Simulation summary

With transition-state theory on rev-vdW-DF2//r2SCAN+rVV10, we obtain for the reaction Ru(tmm)(CO)3 → C7H5O3Ru* + H* (by C-H scission; Ru(tmm)(CO)3 = tricarbonyl(trimethylenemethane)ruthenium) at a full inhibitor layer of acetone (bound by acetone → C3H5O* + ½ H2; 4.4 per nm²) on bare Ru(0001) (1.57 nm² cell, gas at 10 Pa) (remark: not checked against measurements; an unconfirmed saddle; the inhibitors move aside, over an unknown barrier; with estimated vibrations) a log10(k/s⁻¹) from the adsorbed state at 250 °C of -0.3.